When hafnium sesquioxide (Hf2O3) [C2/m] (+1.5% [010] uniaxial strain) is calculated with PBEsol, the calculated band gap is 0.00 eV.

We ran r²SCAN on AuIn2 [Pnma] and found that its longest distance from In to its first shell of neighbours is 3.611 Å.

When Fe2IrZn [Cmmm] (ferromagnetic alignment) is calculated with rMS-RPBEl, the density of states within about 0.4 eV of the Fermi level is 0.693 states/eV per atom, the spin polarisation near the Fermi level is -21.64 % and the largest spin moment on one atom is 2.720 μB.

We ran PBEsol on Ta2Ag [Fmmm] (on the lattice of Ta2Zn) and found that its transverse speed of sound in a polycrystal is 2.096 km/s and its elastic Debye temperature is 275.9 K.